{"compound": "Mo5 cluster adsorbed on the bare (100) surface of distorted cubic TaN", "system": "energetically preferred 3D or upright adsorption geometry", "method": "GGA-PBEsol", "remark": "a soft, vacancy-free slab, unlike the real crystal", "shortest Mo-Mo distance within the cluster [Å]": 2.44, "shortest distance to a surface N atom [Å]": 2.04, "net Bader charge on the cluster [e]": 0.50, "net Hirshfeld spin moment on the cluster [μB]": 0.0, "adhesion energy against the free cluster frozen in this shape (positive if bound) [eV]": 12.61}